At the r²SCAN+rVV10 level, polar orthorhombic (Pca21) ZrO2 with La on 3.12% of the cation sites and Ta on 3.12% of the cation sites (fully relaxed, single Zr30LaTaO64 SQS) (remark: not checked against measurements) shows a mean optical permittivity of 5.07.
According to LDA, polar orthorhombic (Pca21) Hf0.5Zr0.5O2 with La on 6.25% of the cation sites and P on 6.25% of the cation sites (fully relaxed, single Hf14Zr14La2P2O64 SQS) (remark: not checked against measurements; the polar phase is strongly distorted; a more distorted form of the stress-free polar phase is lower) has a mean optical permittivity of 5.15.
According to HSE06, t-phase Hf0.5Zr0.5O2 (space group P42/nmc) with 12.5 cation% Al and 12.5 cation% Ta (fully relaxed, single Hf12Zr12Al4Ta4O64 SQS) (remark: not checked against measurements; the tetragonal cell is distorted, and is tetragonal only on average) has a mean optical permittivity of 4.41.
At the PBEsol level, polar orthorhombic (Pca21) ZrO2 with Mn on 3.12% of the cation sites and compensating vacancies on 1.56% of the O sites (stress-free, one quasi-random Zr31MnO63 cell) (remark: not checked against measurements) shows a mean optical permittivity of 5.53.
At the PBEsol level, monoclinic (P21/c) ZrO2 with Y on 6.25% of the cation sites, Ge on 3.12% of the cation sites and compensating vacancies on 1.56% of the O sites (stress-free, one quasi-random Zr29Y2GeO63 cell) (remark: not checked against measurements) shows a mean optical permittivity of 5.16.
According to PBEsol, polar orthorhombic (Pca21) HfO2 with Y on 18.8% of the cation sites and compensating vacancies on 4.69% of the O sites (stress-free, one quasi-random Hf26Y6O61 cell) (remark: not checked against measurements; the polar phase is strongly distorted) has a mean optical permittivity of 4.92.
At the r²SCAN+rVV10 level, tetragonal (P42/nmc) Hf0.75Zr0.25O2 (stress-free, one quasi-random Hf24Zr8O64 cell) (remark: not checked against measurements) shows a mean optical permittivity of 4.85.
At the HSE06 level, Co-doped tetragonal (P42/nmc) ZrO2 with Co on 3.12% of cation sites and compensating vacancies on 1.56% of O sites (fully relaxed, single Zr31CoO63 SQS) (remark: not checked against measurements) shows a mean optical permittivity of 4.70.
According to r²SCAN, P21/c ZrO2 with 12.5% of the cations replaced by Cr, charge-balanced by O vacancies at 3.12% site concentration (fully relaxed, single Zr28Cr4O62 SQS) (remark: not checked against measurements) has a mean optical permittivity of 4.94.
At the r²SCAN+rVV10 level, tetragonal (P42/nmc) ZrO2 with Gd on 6.25% of the cation sites, Si on 3.12% of the cation sites and compensating vacancies on 1.56% of the O sites (stress-free, one quasi-random Zr29Gd2SiO63 cell) (remark: not checked against measurements) shows a mean optical permittivity of 4.99.
At the PBEsol level, Mg-doped tetragonal (P42/nmc) ZrO2 with Mg on 3.12% of cation sites and compensating vacancies on 1.56% of O sites (ε_xx = ε_yy = -1% referred to the polar phase's (111) plane, this phase's own lowest-energy orientation, one SQS realization, Zr31MgO63) (remark: not checked against measurements) shows a mean optical permittivity of 5.50.
At the PBEsol level, tetragonal ZrO2 (P42/nmc) whose O sites are 1.56% vacant, uncompensated (clamping: polar-phase (111) plane at 0% biaxial strain, orientation: lowest in energy for this phase, cell: Zr32O63) (remark: not checked against measurements) shows a mean optical permittivity of 5.82.